Computed values

Q: What does PBEsol ΔSCF on r²SCAN geometries give for Mg on Ti's site in rutile TiO2 in P42/mnm (charge -2, atom: Ti with 6 O at 1.88 to 2.00 Å, 2.9 Å from the defect) (remark: such values missed their lab check, which had only other elements)?
A: The change in titanium 2p binding energy from its perfect-crystal value is -0.14 eV.

Task: estimate the r²SCAN with HSE06 band edges result for an Er substitutional on Cu in Cu2O in No. 224 (with chemical potentials relative to the elements of 0 eV for Er and 0 eV for Cu) (remark: not converged with the cell's size; the guest's 4f shell is frozen; not checked against measurements).
Answer: ΔEf(q = +2) with the Fermi energy at the VBM -5.20 eV, ΔEf(q = +1) with the Fermi energy at the VBM -3.68 eV, ΔEf(q = 0) with the Fermi energy at the VBM -1.85 eV and defect formation energy E^f for a mid-gap Fermi level -3.17 eV

Q: What does r²SCAN+rVV10 give for the etch step (*O)2Si(OH)2 + H2O(g) → (*O)Si(OH)3 + *OH (H2O breaking the Si-O back bond, with a neighbouring group of the surface as the proton's relay; once the site has reacted with 1 H2O) on a-SiO2 (4.1 OH/nm²) (scission of the 1.63 Å bond at the Si with starting Si-O bonds of 1.61, 1.63, 1.63 and 1.63 Å, in-plane cell area 1.45 nm²) (remark: not checked against measurements; one patch of a glass that a learned potential made; one site of one small amorphous model; the surface is metastable, as it has a lower form)?
A: The binding energy of the reactant to the surface (negative if bound) is -0.77 eV and the ΔE_rxn from isolated reactants to product is -0.35 eV.

Q: What does ωB97M(2)//PBE0-D3(BJ) give for the gas-phase reaction GeH3(NHtBu) → GeH2 + tBuNH2 (remark: not checked against measurements)?
A: The ΔH(298 K) of reaction is 151.1 kJ mol⁻¹.

Task: estimate the B3LYP-D4/C-PCM with no outer waters result for [W(OH)5(H2O)]⁻ in aqueous solution (distorted octahedral, triplet).
Answer: shortest W–O(hydroxide) distance 1.958 Å, longest W–OH bond 2.094 Å and W–O(water) bond distance 2.318 Å

Task: estimate the DFT (PBEsol) result for randomly placed Al atoms on Zr sites in Al3Zr in I4/mmm (D023 structure, 12.0 per 100 lattice sites, or 48% of the Zr sites).
Answer: r.m.s. atomic displacement √⟨u²⟩ relative to the lattice sites 0.09 Å and largest principal strain against the perfect crystal at equal volume (in any cell, uncertain by up to 2 points) 2.9 %

Q: What does DFT (PBEsol) give for a Mn dopant on a Ti site (Mn_Ti) in B1 TiC (remark: not checked against measurements)?
A: The ΔE^f (hydrostatic, ΔV/V0 = -1.5%) is -86 meV, the ΔE^f (hydrostatic, ΔV/V0 = +1.5%) is 81 meV, the ΔEf at -2% biaxial strain in the (001) plane is -196 meV, the ΔEf at +2% biaxial strain in the (001) plane is 154 meV, the formation energy relative to the unstrained crystal at -1% strain under [100] uniaxial stress is -37 meV and the formation energy relative to the unstrained crystal at +1% strain under [100] uniaxial stress is 33 meV.

Q: What does HSE06 at r²SCAN's lattice give for substitutional As adjacent to Cl at an interstitial site (As_Si–Cl_i) in Si (charge 0, Cs symmetry, local vibrational mode: the only one, mainly a stretch of Si-Cl)?
A: The vibrational wavenumber in the harmonic approximation using a cell with 64 sites and a single k point is 559 cm^-1.

Q: What does r2SCAN meta-GGA give for Ta in Im-3m (uniaxial tension along [111] superimposed on a constant hydrostatic tensile stress of 2 GPa, other stress components relaxed, stress and strain relative to the hydrostatic state) (remark: the structure may change to another form before the highest stress)?
A: The minimum phonon frequency over q-points commensurate with a small supercell at a tensile strain of 10% (excluding acoustic modes at Γ, imaginary given as negative) is 0.54 THz and the minimum phonon frequency over q-points commensurate with a small supercell at a tensile strain of 17.5% (excluding acoustic modes at Γ, imaginary given as negative) is 0.96 THz.

Q: What does RPBE//rev-vdW-DF2 give for PdBr2 in C2/c (remark: not checked against measurements; counts from a falsely ferromagnetic state of an element; has imaginary modes)?
A: The harmonic formation free energy at 200 °C relative to solid Pd and gaseous Br2 at 1 bar is -0.059 eV atom⁻¹, the harmonic formation free energy at 300 °C relative to solid Pd and gaseous Br2 at 1 bar is -0.008 eV atom⁻¹ and the harmonic formation free energy at 400 °C relative to solid Pd and gaseous Br2 at 1 bar is 0.042 eV atom⁻¹.

Q: What does r2SCAN meta-GGA give for the Ti–Ti solute pair (both atoms on Ir lattice sites) in Ir in Fm-3m (separated by 3.81 Å, their lattice sites by 3.85 Å, 4 host atoms adjacent to both, 108-site supercell) (remark: this method missed its lab check on indium's pairs in Cu and Ag; the interaction reaches far, so further shells and periodic images may matter)?
A: The binding energy of the complex (positive if association is favoured) is -0.069 eV.

Task: estimate the LC-ωPBE-D3(BJ)/SMD//B3LYP-D4 result for splitting of Si(CH3)2(OH)–OSiH3 (a cluster mimicking low-k organosilica) at the Si–O bond by OH⁻ under aqueous conditions (3 extra explicit H2O, [etchant] = 1 M, associative pathway) (remark: this method missed its lab check).
Answer: Gibbs energy of activation at 25 °C taken as the largest increase from the reactants or any preceding minimum 67.0 kJ mol⁻¹ and log10 of the Eyring rate constant per bond (s⁻¹) at 25 °C and 1 M etchant 1.1

Q: What does r²SCAN+rVV10 give for the reaction P-O + HF → P-F + H-O of one molecule with one P-O bond in Si32P4O74 supercell representing PSG with Si/P = 8 (for cleavage of an individual 1.58 Å P–O bond chosen for a low-lying transition state, target P bearing 4 O, departing O shared by 1 P and 1 Si, bridging angle 137°) (remark: this method missed its lab check on reaction energies; the glass is a bond-switching model)?
A: The energy change on reaction, starting from the free gas and the gas-free glass (negative when favoured) is -0.70 eV.

Q: What does r²SCAN+rVV10 give for the reaction Si-C + H2O → Si-OH + H-C of one molecule with one Si-C bond in amorphous Si-O-C network in which 9% of the atoms are C and none are H (model stoichiometry Si42C10O64) (at one 2.05 Å bond picked for a low transition state, with the attacked Si bonded to 2 O and 2 C, and the leaving C to 4 Si at angles of 100°, 101° and 113° to the bond, before the molecule comes) (remark: the glass is a bond-switching model)?
A: The q_Bader(attacked Si) is 2.95 e and the q_Bader(leaving C) is -2.66 e.

Task: estimate the transition-state theory on rev-vdW-DF2//r²SCAN+rVV10 (no better than guessing on published processes) result for the initial uptake of RuO4 after the inhibitor (dimethylamino)trimethylsilane (100 Pa; a full layer wherever it stays) on pristine Ru(0001) compared to a-SiO2 with a surface OH density of 4.1 per nm² (gas-phase precursor at a pressure of 10 Pa) (remark: this method missed its lab check on sticking probabilities; first steps on ideal surfaces, not a film's selectivity; one patch of a glass that a learned potential made; the slab has a lower form; this approach missed its lab check on selectivity; uptake on Ru(0001) may be too high; uptake on SiO2 may be too high).
Answer: log10 of the relative uptake rate on Ru(0001) versus SiO2 at 150 °C 13.8 and log10 of the relative uptake rate on Ru(0001) versus SiO2 at 250 °C 12.8

Q: What does DFT (PBEsol) give for the (32-52) twin boundary in hcp Zr (remark: not checked against measurements; a lower structure may exist; the work of separation may be too high; may not be converged; may depend on the cell's size)?
A: The work of separation is 3.28 J m⁻².